Computed values

Q: What does N12 give for In2Rh in Fddd, #70 (remark: doubtful: it includes the strain energy of another functional's geometry)?
A: The energy of formation is -0.39 eV/atom.

Q: What does optB88-vdW give for Fe2MnNb3 in P4/mmm, #123 (remark: doubtful: it includes the strain energy of another functional's geometry)?
A: The energy of formation is -0.08 eV/atom.